Simulation summary

## (110) GaSnBi surface (I4mm), 12.2 Å film
GGA-PBEsol results
work function Φ: 4.05 eV

## WMoSTe3 (P3m1), neutral tungsten vacancy defect (VW) (next to 3 S and 3 Te), 48-atom cell, from the pure elements
rVV10 results
energy of formation: 2.34 eV

## Ca2NbPt3Ge4 (P-4m2)
GGA-PBEsol results
density of states within about 0.4 eV of the Fermi energy: 0.455 states/eV per atom

## perovskite RbCaH3, substitutional yttrium impurity at the calcium site (YCa), 25% Y
N12-SX results
computed maximum bandgap in the neighbourhood of the Fermi energy: 3.811 eV
computed HOMO-LUMO energy gap ΔE_HL: 0.000 eV

## Li2TlI3 (P-4m2)
HSE results
V/N: 34.9 A^3/atom

## V2Ti2O7 (C2/m)
LDA+U results
largest on-site spin moment: 1.883 μ_B

## Ba6ZrO8 (I4/mmm), K substituting for Ba, 1 in 12
GGA-PBEsol results
remark: doubtful: the moment doesn't fit the electron count, so bands are partly filled on this k-mesh
cell spin magnetic moment: 0.532 μ_B
largest on-site spin moment: 0.048 μ_B

## SrSi2 (R-3m), substitutional barium impurity at the strontium site (BaSr), 1 in 8
GGA-PBEsol results
substitution energy E_sub: 0.16 eV

## CrAu12Ag3 (P4/mmm), neutral Ag vacancy (site 1 of 2), 32-atom cell
GGA-PBEsol results
density of states within about 0.4 eV of the Fermi energy: 0.379 states/eV per atom
spin polarization around the Fermi energy: 14.28 %
cell spin magnetic moment: 8.505 μ_B
largest on-site spin moment: 3.719 μ_B

## Mg4Au3Ga (P4/mmm), neutral gallium vacancy defect (VGa), 32-atom cell, from the pure elements
HSE results
remark: doubtful: it includes the strain energy of another functional's geometry
energy of formation: -0.08 eV

## Co3AuN (Pm-3m), neutral cobalt vacancy defect (VCo), 35-atom cell, from the pure elements
r²SCAN results
energy of formation: 0.67 eV

## (0001) MgCu2Zn4 surface (R-3m), 18.5 Å film
SevenNet-0 (machine-learned potential) results
surface energy σ: 1.02 J m-2

## BaMgPt2In (I-4m2)
PET-OMat-S (machine-learned potential) results
elastic constant C44: 26.73 GPa
Poisson's ratio ν_H in the Hill approximation: 0.355

## BaYAgSe3 (Cmcm), (110) surface, 12.1 Å film
r²SCAN results
ionization potential: 4.91 eV

## YbAgSe2 (P212121), substitutional mercury impurity at the silver site (HgAg), 1 in 8
GGA-PBEsol results
remark: doubtful: two programs disagree under PBEsol
substitution energy E_sub: -0.30 eV

## Ba2TiNbO6 (Fm-3m)
r2SCAN+rVV10+SOC results
density of states within about 0.4 eV of the Fermi energy: 0.224 states/eV per atom

## MgNiIn5 (P4/mmm), neutral nickel vacancy defect (VNi), 28-atom cell, from the pure elements
r²SCAN results
energy of formation: 0.39 eV

## CaMgZn2Al (I-4m2)
GGA-PBEsol results
density of states within about 0.4 eV of the Fermi energy: 0.490 states/eV per atom

## (11-20) BaRhO6I surface (P312), 7.9 Å film
DFT-LDA results
EA: 4.74 eV

## (001) TiPd8 surface (I4/mmm), 3.9 Å film
GGA-PBEsol results
computed VBM–CBM gap: 0.00 eV

## Zn2SeTe (P3m1), neutral Zn vacancy (site 4 of 8), 48-atom cell, from the pure elements
BEEF-vdW results
remark: doubtful: it includes the strain energy of another functional's geometry
energy of formation: 2.91 eV

## (10-10) TiTaAl surface (P63/mmc), 3.9 Å film
HSE12 results
work function Φ: 3.86 eV

## TaMoSi (Pnma), (001) surface, 8.0 Å film
GGA-PBEsol results
work function Φ: 4.63 eV

## InGaAl3Sb5 (P1), substitutional mercury impurity at the aluminum site (HgAl) (site 3 of 3), 1 in 9
HSE results
computed maximum bandgap in the neighbourhood of the Fermi energy: 1.009 eV
computed HOMO-LUMO energy gap ΔE_HL: 0.000 eV

## Al4As3Sb (I212121), substitutional germanium impurity at the antimony site (GeSb), 1 in 4
vdW-DF2 results
computed maximum bandgap in the neighbourhood of the Fermi energy: 1.334 eV
computed HOMO-LUMO energy gap ΔE_HL: 0.000 eV

## (001) Pd8InGa2 surface (Immm), 18.2 Å film
r²SCAN results
average nearest-neighbor distance: 2.598 angstrom
slab thickness d between the centres of the outermost atoms: 16.38 angstrom
shortest interatomic contact: 2.493 angstrom

## RhCu (I41/amd), neutral rhodium on the copper site (RhCu), 32-atom cell
BEEF-vdW results
density of states within about 0.4 eV of the Fermi energy: 1.185 states/eV per atom

## CrB4 (Immm), substitutional oxygen impurity at the boron site (OB), 1 in 24
DFT-LDA results
remark: doubtful: it includes the strain energy of another functional's geometry
substitution energy E_sub: 1.26 eV

## TlIO4 (I41/a), (001) surface, 12.6 Å film
HISS results
ionization potential: 8.74 eV

## Zr4PtCu (P4/mmm)
r²SCAN results
V/N: 19.7 A^3/atom

## Sc4Ge2O (I4/mmm)
MACE-MPA-0 (machine-learned potential) results
elastic constant C44: 34.96 GPa
Poisson's ratio ν_H in the Hill approximation: 0.245
longitudinal sound velocity v_l (polycrystalline): 5.696 km/s
v_t (polycrystal): 3.309 km/s
Debye temperature from elastic constants: 416.1 K

## SrIn2SnO6 (R-3)
GGA-PBEsol results
electron effective mass: 0.32 m0